First-principles data

DFT-r2SCAN run on Mn4BaNaAs4 (Cmmm) finished: volume per atom = 22.3 Å^3/atom